Simulation summary

Crystal  Space group  Case  Functional  Result  experimental value
tetragonal cadmium vanadium oxide (CdV4O9)  #85  temperature: 300  Boltzmann equation in PET-OMat, on a structure that the potential relaxed and DFT didn't  mean lattice thermal conductivity κL at 300 K (BTE, machine learning potential) 2.57 W/(m K); largest principal value of the lattice thermal conductivity tensor at 300 K (machine learning interatomic potential, phonon BTE) 2.94 W/(m K); lowest directional lattice thermal conductivity at 300 K from the Boltzmann transport equation with a machine-learning interatomic potential 1.83 W/(m K); ratio of maximum to minimum directional lattice thermal conductivity at 300 K from the Boltzmann transport equation with a machine learning interatomic potential 1.61; orientation-averaged phonon thermal conductivity at 300 K excluding phonon-isotope scattering (BTE with MLIP force constants) 2.58 W/(m K); average phonon linewidth-to-frequency ratio at 300 K from the Boltzmann transport equation with a machine-learned interatomic potential 2.37 %  -
NiAs-type MgSe  P63/mmc  -  DD-r2SCANH with spin-orbit coupling  calculated band-gap energy 3.92 eV  MgSe (zinc blende, F-43m): band gap = 4.05 eV (300 K)